An O atom (bonded to 3 Ga; 3.80 Å from the defect) at interstitial H (charge +1; as a hydroxyl; nearest metals Zn at 2.5 Å, Zn at 2.5 Å, In at 2.6 Å, Zn at 2.7 Å and Ga at 3.1 Å) in non-crystalline InGaZnO₄ was studied in r2SCAN (remark: such values missed their lab check; a learned potential made the glass; includes a lasting rearrangement of the glass), where its C_Q(¹⁷O) equals 3.80 MHz and its quadrupole asymmetry parameter η equals 0.20.